Calculated properties

Calculations on a Hg_Mg center in periclase (MgO) (charge -1, spin 1/2, about Oh symmetry, nucleus: Mg with 6 O at 2.10 to 2.13 Å, 2.97 Å from the atom with the most spin, mean of 12 alike) with DD-PBE0 on HSE06 geometries (remark: the isotropic part lacks core polarization) yield a ²⁵Mg Fermi contact term a_iso of -1.11 MHz and an anisotropic ²⁵Mg hyperfine coupling constant b (A∥ = a + 2b) of -0.12 MHz.
With r2SCAN on HSE06 geometries, we obtain for the Mg_C–As_C center in C [Fd-3m] (charge 0, spin 1/2, about C3v symmetry, nucleus: Mg with 9 C at 1.82 to 2.19 Å and 1 As at 2.19 Å, part of the defect, 2.19 Å from the atom with the most spin) (remark: the isotropic part lacks core polarization) a ²⁵Mg Fermi contact term a_iso of -34.1 MHz and an anisotropic ²⁵Mg hyperfine coupling constant b (A∥ = a + 2b) of 0.04 MHz.
With PBEsol on HSE06 geometries, we obtain for the Y_Al–Mg_Al center in alpha-Al2O3 [R-3c] (charge +1, spin 1, about C1 symmetry, nucleus: Mg with 5 O at 1.88 to 2.41 Å, part of the defect, 2.51 Å from the atom with the most spin) (remark: the isotropic part lacks core polarization) a ²⁵Mg Fermi contact term a_iso of 1.25 MHz and an anisotropic ²⁵Mg hyperfine coupling constant b (A∥ = a + 2b) of -0.09 MHz.